{"formula": "SnAgAu6", "sg": "P-6m2, #187", "case": "neutral interstitial hydrogen, 24 atoms/cell", "xc": "GGA-PBEsol", "electronic density of states near the Fermi level (within about 0.4 eV) [states/eV per atom]": 0.288}